DFT results

Task: estimate the r²SCAN result for Zr at infinite dilution in D8m Mo5Si3 (remark: it replaces Mo; with a chemical potential of -0.31 eV for the replaced atom).
Answer: solution enthalpy referenced to the pure solute element -0.95 eV

Q: What does r²SCAN give for As at infinite dilution in Heusler Co2FeGe (space group Fm-3m) (remark: it replaces Ge; with a chemical potential of -0.39 eV for the replaced atom)?
A: The solution enthalpy referenced to the pure solute element is 0.19 eV.

Task: estimate the r²SCAN result for Ir at infinite dilution in TaNiB2 (space group Pnma) (remark: it replaces Ni; with a chemical potential of -0.46 eV for the replaced atom).
Answer: solution enthalpy referenced to the pure solute element 0.45 eV

Q: What does r²SCAN give for Sn at infinite dilution in ThPtGa (space group P-62m) (remark: it replaces Ga; with a chemical potential of -0.79 eV for the replaced atom)?
A: The solution enthalpy referenced to the pure solute element is -0.55 eV.

Task: estimate the r²SCAN result for a dilute Zn solute in Zr5Te4 (space group I4/m) (remark: it replaces Zr; with a chemical potential of -0.33 eV for the replaced atom).
Answer: solution enthalpy referenced to the pure solute element 0.78 eV

Q: What does r²SCAN give for As at infinite dilution in ScMnSi2 (space group Pbam) (remark: it replaces Si; with a chemical potential of -0.14 eV for the replaced atom)?
A: The solution enthalpy referenced to the pure solute element is -0.66 eV.

Q: What does r²SCAN give for a dilute P solute in HfGe2 (space group Cmcm) (remark: it replaces Ge; with a chemical potential of -0.06 eV for the replaced atom)?
A: The solution enthalpy referenced to the pure solute element is -0.17 eV.

Task: estimate the r²SCAN result for a dilute Te solute in B13C2 (space group R-3m) (remark: it replaces B; with a chemical potential of -0.02 eV for the replaced atom).
Answer: solution enthalpy referenced to the pure solute element 2.70 eV